1. short-circuited TiN(111)/wz-Al<sub>0.67</sub>Sc<sub>0.33</sub>N(0001)/TiN(111) heterostructure with each electrode terminated by its Ti plane, 8 cation planes thick, ordered alloy with zigzag chains of the rarer cation, rock-salt TiN strained to fit the film, single domain, with Mg in place of all the outermost cations at its top interface, polarized toward the top interface, at the interface that the polarization points away from: r2SCAN+rVV10 (remark: not checked against measurements; the electrode is strained by up to 5.6%; an interface reacted) areal density of contacts from the film's N to the electrode's Ti 25.3 per nm², shortest length of contacts from the film's N to the electrode's Ti 2.24 Å, mean length of contacts from the film's N to the electrode's Ti 2.30 Å, areal density of contacts from the film's Al to the electrode's Ti 14.5 per nm², shortest length of contacts from the film's Al to the electrode's Ti 2.63 Å, mean length of contacts from the film's Al to the electrode's Ti 2.87 Å